{"formula": "rutile GeO2", "sg": "P42/mnm", "case": "vanadium (V, which isn't a vacancy) on Ge's site, charge -1, spin 1, about D2h symmetry, nucleus: Ge with 6 O at 1.84 to 1.93 Å, 2.87 Å from the atom with the most spin, mean of 2 alike", "xc": "DD-PBE0 on HSE06 geometries", "quadrupole coupling eQVzz/h of ⁷³Ge [MHz]": -25.3, "net spin on the atom (in its Voronoi cell) [electrons]": 0.007}